Calculated properties

compound & case & functional & remark & decadic logarithm of the forward rate coefficient in s⁻¹ at 200 °C & decadic logarithm of the forward rate coefficient in s⁻¹ at 300 °C & decadic logarithm of the forward rate coefficient in s⁻¹ at 400 °C & log₁₀ of the reaction probability per gas-surface collision at 300 °C, without blocking by the layer \\
\hline
reaction SiH3N(CH3)2* → SiH2N(CH3)2* + H* on Si-terminated tetragonal MoSi2(112) precovered with 3.6 (Cp) per nm² & slab area 1.65 × 10⁻¹⁴ cm² per cell & harmonic transition-state theory on r2SCAN+rVV10//rev-vdW-DF2 & the same calculation in rev-vdW-DF2 missed its lab check on clean surfaces' barriers; the layer rearranges into a higher form than its reference, and a lower one may exist; the search may have missed a lower arrangement of the layer; may be too fast, as any rise to the separated fragments isn't counted & -1.3 & 0.6 & 2.0 & -12.4 \\